crystal, space group, functional, result
rhombohedral Cs2Mo15S19, "R-3c, rhombohedral", r2SCAN meta-GGA, bulk resistivity times mean free path along the axis where the product is largest 133 ×10⁻¹⁶ Ω m²
Sc3RhGa3Ge2, P-62m, r2SCAN meta-GGA, volume per atom 17 Å3/atom
tetragonal YPd5Ga, "P4/mmm, tetragonal", r2SCAN meta-GGA, average Bader volume per Y atom 13.2 Å3; average Bader volume per Pd atom 18.6 Å3; average Bader volume per Ga atom 11.6 Å3
orthorhombic RhAs2, "Pnnm, orthorhombic", r2SCAN meta-GGA, compression modulus 144 GPa